Crystal  System  Method  Remark  Dissociation energy at 0 K [eV]
unimolecular decomposition of CuS⁻ to Cu and S⁻ in vacuum  -  ωB97M-V//ωB97X-D3(BJ)  not checked against measurements  2.74
gas-phase dissociation TiCp(NH2)2⁺ → TiCp(NH2) + NH2⁺  -  ωB97M-V//ωB97X-D3(BJ)  not checked against measurements  8.60
dissociation of gas-phase NbOBr⁺ into NbBr⁺ and O  -  ωB97M-V//ωB97X-D3(BJ)  not checked against measurements  6.70
gas-phase dissociation Ta(NtBu)(OH)2⁻ → Ta(OH)2⁻ + NtBu  -  ωB97M-V//ωB97X-D3(BJ)  not checked against measurements  6.08
gas-phase dissociation BMe2Cl⁺ → BMeCl⁺ + CH3  -  ωB97M-V//ωB97X-D3(BJ)  not checked against measurements  0.81
the gas-phase dissociation ZnCpCl⁻ (rearranged) → ZnCl⁻ + Cp  -  ωB97M-V//ωB97X-D3(BJ)  not checked against measurements  1.37
gas-phase dissociation ZnMe(NC4H8)⁻ → Zn(NC4H8)⁻ + CH3  ligand: pyrrolidino  ωB97M-V//ωB97X-D3(BJ)  not checked against measurements; the ion is at best metastable  1.54
gas-phase dissociation ZnMe(SiMe3)⁻ → Zn(SiMe3) + CH3⁻  -  ωB97M-V//ωB97X-D3(BJ)  not checked against measurements; the ion is at best metastable  2.65
gas-phase dissociation GeEt3⁺ → GeEt2 + C2H5⁺  -  ωB97M-V//ωB97X-D3(BJ)  not checked against measurements  3.85
gas-phase dissociation Ge(OH)(dmap)⁻ (rearranged) → Ge(dmap)⁻ (rearranged) + OH  dmap: 1-dimethylamino-2-propoxo  ωB97M-V//ωB97X-D3(BJ)  not checked against measurements; the ion is at best metastable; a dipole-bound anion wouldn't show in this basis  4.08
gas-phase dissociation TiCpMe⁻ → TiCp⁻ + CH3  -  ωB97M-V//ωB97X-D3(BJ)  not checked against measurements; a ground state's spin is unsure; more diffuse functions might bind the anion more  2.65
gas-phase dissociation LiH⁺ (in loosely held pieces) → Li + H⁺  -  ωB97M-V//ωB97X-D3(BJ)  not checked against measurements  8.17
H⁻ formation from gas-phase GaH3(C2H4)⁻ by neutral loss of GaH2(C2H4)  -  ωB97M-V//ωB97X-D3(BJ)  not checked against measurements  2.71
the gas-phase dissociation HfMeCl⁻ → HfMe + Cl⁻  -  ωB97M-V//ωB97X-D3(BJ)  not checked against measurements  2.39
loss of CO from gas-phase RhBr(CO)⁺ to form RhBr⁺  -  ωB97M-V//ωB97X-D3(BJ)  not checked against measurements  1.48
the gas-phase dissociation Rh(Me-amd)⁺ → Rh⁺ + Me-amd  Me-amd: N,N'-dimethylacetamidinato  ωB97M-V//ωB97X-D3(BJ)  not checked against measurements; an atom's spin-orbit lowering may be too small  3.83